Calculated properties

1. hexagonal AgSrP (P63/mmc), Ge_P defect, on 1 of 8 sublattice sites: vdW-DF-cx (remark: doubtful) net μ_spin per cell 0.492 μ_B, maximum site-projected spin moment 0.064 μ_B